Computed values

- TmNiGe2 (Cmcm): phonons alone in r²SCAN, at 300 K electron mean free path λ at 300 K (r2SCAN) 5.9 nm
- Sc3Hf3N5 (C2/m): phonons alone in r²SCAN, at 300 K electron mean free path λ at 300 K (r2SCAN) 7.4 nm